triclinic GaAsSSe3 in P1, in the unit cell of InAsSSe3; evGW0@r2SCAN; theoretical direct band gap 2.655 eV
orthorhombic Cu2ZnSiS4 in Pmn21, under 2.5 GPa; HSE06; theoretical direct band gap 2.833 eV; vs expt.: Cu2ZnSiS4 (wurtz-stannite, Pmn21) at ambient pressure: smallest direct gap = 3.48 eV (single crystal, E parallel to c, extrapolated to 0 K, piezoreflectance)